DFT results

Calculations on GaAlAsN (Cm, no. 8) with revPBE+D3(BJ) (remark: doubtful: it includes the strain energy of another functional's geometry) yield an energy of mixing from GaAlN2 and GaAlAs2 in the P3m1 structure of 144.8 meV/atom.